{"compound": "w-aluminum nitride", "system": "B atom occupying an Al lattice site next to a Mg atom occupying an Al lattice site, charge state 0, Cs symmetry", "method": "HSE06 at r2SCAN's lattice", "d_min(B–N) at the defect [Å]": 1.468}